DFT results

At the HSE06 level, a V(As)-Zn(Ga) pair in ZB gallium arsenide (charge -1, spin 1/2, about Cs symmetry, nucleus: Zn with 3 As at 2.39 to 2.40 Å, part of the defect, 4.12 Å from the atom with the most spin) (remark: this charge is never the stable one; the isotropic part lacks core polarization) shows a smallest-magnitude principal value of the ⁶⁷Zn hyperfine tensor of -0.52 MHz, a middle ⁶⁷Zn A-tensor principal value (ordered by magnitude) of -0.68 MHz and a ⁶⁷Zn principal hyperfine coupling constant (largest in magnitude) of -0.70 MHz.